Computed values

Calculations on ordered BaAs0.5P3.5 (P1, triclinic) with GGA-PBEsol (remark: doubtful) yield a hole conductivity effective mass (directional harmonic mean) of 0.775 m_0.
With HSE, we obtain for CaZr2Ir2 (I4/mmm, tetragonal) an elastic stiffness constant C33 of 198.7 GPa, an elastic stiffness constant C44 of 30.62 GPa, a Poisson's ratio (Hill) of 0.381, a longitudinal wave speed cL in a polycrystal of 4.340 km/s, a polycrystalline shear wave velocity of 1.905 km/s and a Debye temperature (elastic) of 227.4 K.